r2SCAN+SOC gives PbGeTe$_{4}$ (space group I422) (+0.5% biaxial strain in the (001) plane) a volume of 31.5 Å³/atom.